Calculated properties

| Compound | Case | Functional | Remark | Result |
|---|---|---|---|---|
| gas-phase dissociative electron attachment e⁻ + Sb(SiMe3)2 → Sb(SiMe3)⁻ + SiMe3 | - | PBE0-D3(BJ)//ωB97X-D3(BJ) | not checked against measurements | 0 K thermochemical limit for the reaction 1.07 eV |
| reaction Rh(Me-amd)(CO)2* → Rh(CO)2* + Me-amd* on Al/Rh-terminated RhAl(110) | Me-amd: N,N'-dimethylacetamidinate | RPBE//rev-vdW-DF2 | this method puts whole depositions too far uphill | reaction energy relative to isolated adsorbed species, without coadsorbate interactions -0.83 eV |
| N on O's site in amorphous Ga-Zn oxide (Ga:Zn = 5:1) | at an O site originally bonded to Ga at 1.80 Å, Ga at 1.83 Å, Zn at 2.03 Å, Fermi level at the conduction band minimum, against ½N2 and ½O2 | r2SCAN meta-GGA | a learned potential made the glass; not checked against measurements, and a related check on crystals missed; one site in one model | charged-state formation energy (q = +1) 6.14 eV; charged-state formation energy (q = -1) 3.65 eV |
| α-cristobalite SiO2(101) with 4.9 Cl per nm² | reaction Mo(CO)6 → Mo(CO)5* + CO, 1.63 nm² cell, gas at 10 Pa | transition-state theory on ωB97M-V//r2SCAN+rVV10 | r2SCAN+rVV10 missed its lab check on sticking probabilities | Arrhenius activation energy at 250 °C, relative to the adsorbed state 1.37 eV; common logarithm of the forward reaction rate coefficient (per second, from the adsorbed state) at 250 °C 0.8; base-10 logarithm of the reverse rate coefficient in s⁻¹ at 250 °C 9.8; decadic logarithm of the reaction probability per incident molecule at 250 °C -12.1 |